NiGeO$_3$ (No. 148) | r²SCAN+U+rVV10 | maximum local magnetic moment: 1.69 Bohr magnetons | magnetic polarization J: 0.00 T | ferromagnetic stabilization energy relative to the lowest competing magnetic order: -3 meV per magnetic atom
EuBe8As2P4 (Immm) | r²SCAN+rVV10 (remark: the magnetic order is undecided) | maximum local magnetic moment: 6.89 Bohr magnetons | magnetic polarization J: 0.37 T | ferromagnetic stabilization energy relative to the lowest competing magnetic order: 0.0 meV per magnetic atom
SrYbZn2O4 (P21/c) | r²SCAN (remark: the magnetic order is undecided) | maximum local magnetic moment: 0.22 Bohr magnetons | magnetic polarization J: 0.02 T | ferromagnetic stabilization energy relative to the lowest competing magnetic order: 0.0 meV per magnetic atom
NbSc (No. 221) | r²SCAN | maximum local magnetic moment: 1.64 Bohr magnetons | magnetic polarization J: 0.00 T | unsigned degree of spin polarisation at E$_F$: 0.00 % | ferromagnetic stabilization energy relative to the lowest competing magnetic order: -271 meV per magnetic atom
W$_4$SiO$_{12}$ (No. 15) | r²SCAN+U | maximum local magnetic moment: 0.79 Bohr magnetons | magnetic polarization J: 0.00 T | ferromagnetic stabilization energy relative to the lowest competing magnetic order: -20.1 meV per magnetic atom
V4P7 (P-4m2) | r²SCAN (remark: the magnetic order is undecided) | maximum local magnetic moment: 0.85 Bohr magnetons | magnetic polarization J: 0.00 T | unsigned degree of spin polarisation at E$_F$: 0.00 % | ferromagnetic stabilization energy relative to the lowest competing magnetic order: 0.0 meV per magnetic atom
Ni4MnO5 (R-3m) | r²SCAN+U | maximum local magnetic moment: 4.18 Bohr magnetons | magnetic polarization J: 0.00 T | ferromagnetic stabilization energy relative to the lowest competing magnetic order: -105 meV per magnetic atom
MnGe$_3$Te$_4$ (No. 160) | r²SCAN+rVV10 | maximum local magnetic moment: 4.44 Bohr magnetons | magnetic polarization J: 0.00 T | ferromagnetic stabilization energy relative to the lowest competing magnetic order: -49.6 meV per magnetic atom